DFT results

At the r²SCAN level, Mn3Ga4 (C2/m) shows an elastic constant (C11) of 109 GPa, an elastic constant (C12) of 70.5 GPa, an elastic constant (C13) of 35.8 GPa, an elastic constant (C22) of 138 GPa, an elastic constant (C23) of 33.8 GPa and an elastic constant (C33) of 180 GPa.
At the r²SCAN level, LiAg2PS4 (I-4) shows a volume of 20.8 Å³/atom.
According to r2SCAN+rVV10, Cs3TlTe4 (Immm) has a mean Bader basin volume (Cs) of 42.5 Å³, a mean Bader basin volume (Tl) of 38.3 Å³ and a mean Bader basin volume (Te) of 52.9 Å³.
According to r²SCAN, Sr3Au3Ga8 (C2/m) has a unscreened plasma energy of free electrons of 3.69 eV, a least unscreened plasma energy over polarisations of 3.13 eV, a lowest plasmon of 12.77 eV, a plasmonic quality −ε1/ε2 at 633 nm of 0.52, a sunlight absorbed by an opaque piece of 33 % and a daylight through a 10 nm film of 22 %.
According to r2SCAN+rVV10, CaLaY2Sb4 (P2/m) has a states at Fermi level with spin-orbit coupling of 0.40 per eV per atom.
According to r²SCAN, BaZrF6 (P21/c) has an elastic constant (C46) of -2.2 GPa.
At the r2SCAN+rVV10 level, Cs2RbAs (P63/mmc) shows an electron mass (in the ab plane) of 0.22 m_e and an electron mass (along c) of 0.20 m_e.
At the r²SCAN level, AgNO3 (R-3c) shows an electrons per atom (filled shells, Ag 4d) of 9.9, a band centre from the valence band top (filled shells, Ag 4d) of -1.47 eV, an electrons per atom (filled shells, N 2p) of 1.8, a band centre from the valence band top (filled shells, N 2p) of -8.91 eV, an electrons per atom (filled shells, O 2p) of 4.5 and a band centre from the valence band top (filled shells, O 2p) of -4.50 eV.
According to r²SCAN, BaCaAl (I4mm) has an electrons per atom (filled shells, Ba 5p) of 6.0, a band centre from the Fermi level (filled shells, Ba 5p) of -14.30 eV, an electrons per atom (filled shells, Al 3p) of 3.0 and a band centre from the Fermi level (filled shells, Al 3p) of -1.20 eV.
According to r²SCAN, TiMn2Rh3 (P4/mmm) has a computed band gap of 0.00 eV.
According to r²SCAN, ZnV4S8 (F-43m) has a bulk modulus of 77 GPa.
According to r2SCAN+rVV10, La6SnP4 (Cmcm) has a nearest neighbours (La–P) of 2.90 Å and a nearest neighbours (La–Sn) of 3.24 Å.
At the r2SCAN+rVV10 level, K2LiAsS4 (Fddd) shows a mean Bader charge (K) of 0.86 e, a mean Bader charge (Li) of 0.87 e, a mean Bader charge (As) of 1.18 e and a mean Bader charge (S) of -0.94 e.
According to r2SCAN+rVV10, MnIn2Se2S2 (R3m) has a computed band gap of 0.00 eV.
At the r²SCAN level, IrInGe (Pnma) shows an absorption of a small sphere in water (400 to 700 nm) of 15 μm²/μm³ and an absorption of a small sphere in water (700 to 1350 nm) of 6.4 μm²/μm³.
At the r²SCAN level, ZrAuGe2 (P4/nmm) shows a states at the Fermi level per eV per atom of its element (Zr 4d) of 0.72, a states at the Fermi level per eV per atom of its element (Au 5d) of 0.14, a states at the Fermi level per eV per atom of its element (Ge 4s) of 0.023 and a states at the Fermi level per eV per atom of its element (Ge 4p) of 0.27.
At the r²SCAN level, W2O3(PO4)2 (P21/m) shows an electrons per atom (filled shells, W 5d) of 3.1, a band centre from the valence band top (filled shells, W 5d) of -4.17 eV, an electrons per atom (filled shells, P 3p) of 1.0, a band centre from the valence band top (filled shells, P 3p) of -5.37 eV, an electrons per atom (filled shells, O 2p) of 4.9 and a band centre from the valence band top (filled shells, O 2p) of -2.78 eV.
At the r²SCAN level, ScTa3Ru4 (Pmmm) shows a magnetisation of 0.063 T and a spin polarisation at Fermi level of 53 %.
According to r²SCAN, CaZrGe2O7 (C2) has a mean Bader charge (Ca) of 1.65 e, a mean Bader charge (Zr) of 2.74 e, a mean Bader charge (Ge) of 2.51 e and a mean Bader charge (O) of -1.34 e.
According to r²SCAN, Sc6MgIr5 (Immm) has an interband ε2 (0.5 eV) of 44, an interband ε2 (0.75 eV) of 52, an interband ε2 (1 eV) of 83, an interband ε2 (1.25 eV) of 49, an interband ε2 (1.5 eV) of 25 and an interband ε2 (2 eV) of 11.
According to r²SCAN, Pt2Zn2Ga (P-3m1) has a quadrupole coupling size (Ga) of 44.5 MHz and a highest NQR line (Ga) of 22.2 MHz.
At the r2SCAN+rVV10 level, CsHg2InI4 (P1) shows a field gradient Vzz (Cs) of -1.95 ×10²¹ V/m², a field gradient's asymmetry (Cs) of 0.54, a quadrupole coupling size (Cs) of 0.162 MHz, a highest NQR line (Cs) of 0.034 MHz, a field gradient Vzz (In) of -0.80 ×10²¹ V/m² and a field gradient's asymmetry (In) of 0.73.
At the r²SCAN level, Sc2CoAuC (P4/mmm) shows a resistivity times mean free path along worst axis of 19.7 ×10⁻¹⁶ Ω m².
At the r²SCAN level, Y6AgIn5 (Cmmm) shows an elastic constant (C11) of 118 GPa, an elastic constant (C12) of 19.4 GPa, an elastic constant (C13) of 55.9 GPa, an elastic constant (C22) of 117 GPa, an elastic constant (C23) of 54.3 GPa and an elastic constant (C33) of 83.1 GPa.